{"formula": "RbNaCa2I6", "sg": "R-3", "xc": "r²SCAN+rVV10", "calculated density [g/cc]": 3.72, "formation energy ΔEcp relative to the most competing phases [meV per atom]": 39, "cohesive energy (E_coh) [eV/atom]": 3.23}
{"formula": "(10-110) rhombohedral Ba4As2Br surface", "sg": "R-3m, rhombohedral", "xc": "r2SCAN", "remark": "on (1 0 −1 10), N next to Ba, H to As and Ba", "dissociative adsorption barrier of gas-phase NH3 (r2SCAN) [eV]": 0.22, "dissociation barrier of adsorbed NH3 (r2SCAN) [eV]": 0.87, "NH3 dissociation TS energy (r2SCAN) [eV]": 0.22}
{"formula": "cubic GdZr3N4", "sg": "Pm-3m, cubic", "xc": "r2SCAN", "max. atomic moment [Bohr magnetons]": 6.82, "Js [T]": 0.00, "absolute spin polarisation at the Fermi level [%]": 0.00, "FM stabilisation energy against the most favourable competing order [meV per magnetic atom]": -20}
{"formula": "K2(SH)(SeH)", "sg": "Pm", "case": "(100) surface, another cut", "xc": "r²SCAN+rVV10", "surface energy γ [J m⁻²]": 0.2}
{"formula": "rhombohedral NaLi2In3Rh4F24", "sg": "R-3, rhombohedral", "xc": "r2SCAN", "cell volume per atom [Å³/atom]": 13}
{"formula": "orthorhombic BeGeN2", "sg": "Pmc21, orthorhombic", "xc": "HSE06", "electron complexity factor (HSE06)": 1, "HSE06 conduction-band effective mass in the light-mass direction [m_e]": 0.26, "me* (HSE06, heaviest direction) [m_e]": 0.38, "minimum vertical separation between the two lowest conduction bands near the CBM (HSE06) [eV]": 1.27, "assured HSE06 conduction-band complexity factor": 1, "assured HSE06 electron DOS effective mass [m_e]": 0.31}
{"formula": "monoclinic LiY2AsO6", "sg": "P21/c, monoclinic", "xc": "r2SCAN", "cell volume per atom [Å³/atom]": 11}
{"formula": "Er20Ru5RhPt54", "sg": "I4", "xc": "r2SCAN", "E_f [eV/atom]": -1.0}
{"formula": "MnFe6Co", "sg": "P4/mmm", "xc": "r2SCAN", "max. atomic moment [Bohr magnetons]": 3.09, "Js [T]": 0.00, "absolute spin polarisation at the Fermi level [%]": 0.00, "FM stabilisation energy against the most favourable competing order [meV per magnetic atom]": -22}
{"formula": "monoclinic LaAlBr6", "sg": "C2/c, monoclinic", "xc": "HSE06", "calculated minimum direct energy gap [eV]": 4.66}
{"formula": "rhombohedral ScGa3O6", "sg": "R-3, rhombohedral", "xc": "r2SCAN", "calculated density [g/cc]": 5.73, "cohesive energy (E_coh) [eV/atom]": 5.44}
{"formula": "LiMnS2", "sg": "C2/m", "xc": "r2SCAN", "E_f [eV/atom]": -1.1}
{"formula": "orthorhombic Sc13Ge16", "sg": "Cmcm, orthorhombic", "xc": "r2SCAN", "cell volume per atom [Å³/atom]": 19}
{"formula": "rhombohedral GdRh3", "sg": "R-3m, rhombohedral", "xc": "r2SCAN", "bulk modulus K [GPa]": 176}
{"formula": "NiO2", "sg": "R-3m", "xc": "r²SCAN+U", "calculated density [g/cc]": 4.89}
{"formula": "(001) tetragonal Sc5Ti2Al13 surface", "sg": "P4/mmm, tetragonal", "xc": "r2SCAN", "surface energy γ [J m⁻²]": 1.3}
{"formula": "rhombohedral LiAlC", "sg": "R-3m, rhombohedral", "xc": "r²SCAN+rVV10", "E_f [eV/atom]": -0.2}
{"formula": "Ta3CdP2S2", "sg": "P-62m", "xc": "r2SCAN", "bulk modulus K [GPa]": 95}
{"formula": "AgPH2S", "sg": "P42/m", "xc": "r²SCANh", "calculated minimum direct energy gap [eV]": 2.34, "calculated density [g/cc]": 3.14, "formation energy ΔEcp relative to the most competing phases [meV per atom]": 40}
{"formula": "Nb4Ni3Ge7", "sg": "F222", "xc": "r2SCAN", "calculated density [g/cc]": 8.33, "formation energy ΔEcp relative to the most competing phases [meV per atom]": 80, "cohesive energy (E_coh) [eV/atom]": 5.10, "density of states at the Fermi level [per eV per atom]": 0.50}
{"formula": "cubic LiPd2Sn", "sg": "Fm-3m, cubic", "xc": "r2SCAN", "bulk modulus K [GPa]": 120}
{"formula": "orthorhombic AlNbCl8", "sg": "Immm, orthorhombic", "xc": "HSE06", "calculated band gap Eg [eV]": 3.5}
{"formula": "(001) orthorhombic Hf2TiTa5Au2 surface", "sg": "Pmma, orthorhombic", "xc": "PBEsol", "workfunction [eV]": 4.8}
{"formula": "triclinic Cu8Cd7PdAl8S24", "sg": "P1, triclinic", "xc": "r²SCANh", "E_f [eV/atom]": -0.9}
{"formula": "trigonal Sr2(SO4)2·H2O", "sg": "P31, trigonal", "xc": "HSE06", "calculated band gap Eg [eV]": 7.6}
{"formula": "tetragonal Ba2HfO4", "sg": "I4/mmm, tetragonal", "xc": "PBEsol", "calculated minimum direct energy gap [eV]": 3.55}
{"formula": "orthorhombic Bi2V4O13", "sg": "Cmc21, orthorhombic", "xc": "r²SCAN+rVV10", "E_f [eV/atom]": -2.2}
{"formula": "CaYO2", "sg": "P4/nmm", "xc": "r2SCAN", "E_f [eV/atom]": -3.1}
{"formula": "(011) orthorhombic TiMoGa6 surface", "sg": "Cmmm, orthorhombic", "xc": "RPBE", "CO adsorption energy using the revised PBE functional of Hammer, Hansen and Nørskov [eV]": -1.92}
{"formula": "hexagonal Y2O2S", "sg": "P63/mmc, hexagonal", "measured": "Y2O2S (hexagonal, P-3m1): density 4.9 g/cm³", "xc": "r2SCAN", "calculated density [g/cc]": 4.87, "formation energy ΔEcp relative to the most competing phases [meV per atom]": 6, "cohesive energy (E_coh) [eV/atom]": 6.89}
{"formula": "monoclinic ZnUO4", "sg": "P2/c, monoclinic", "xc": "r2SCAN", "calculated density [g/cc]": 8.41, "formation energy ΔEcp relative to the most competing phases [meV per atom]": 36, "cohesive energy (E_coh) [eV/atom]": 5.72}
{"formula": "Ba4Bi3ReO12", "sg": "R3c", "xc": "HSE06", "calculated minimum direct energy gap [eV]": 2.01}